Computed values

formula; space group; system; functional; mean NN distance [Å]; film thickness t from the outermost nuclear positions [Å]; minimum nearest-neighbour distance [Å]
molybdenum diphosphide; #12; (100)-oriented surface, film thickness 11.1 Å; DFT (PBEsol); 2.396; 9.290; 2.237
Al4GaP3As2; #44; (100)-oriented surface, film thickness 4.0 Å; DFT (PBE); 2.333; 2.787; 2.301